Computed values

At the r²SCAN level, the L1_2 Al₃Sc(111)/Si/L1_2 Al₃Sc(111) junction with 8.1 Si atoms/nm² (bottom to top, close-packed rows parallel, leads twinned) (remark: an idealized interface) shows a net areal charge of the Si from Bader (QTAIM) partitioning of -12.5 e/nm².